triclinic Na2HgBr2I2 (#1), on the lattice of Ag2HgBr2I2 by HSE => lowest optical-branch frequency at the BZ center (negative for an imaginary mode) 29.00 cm-1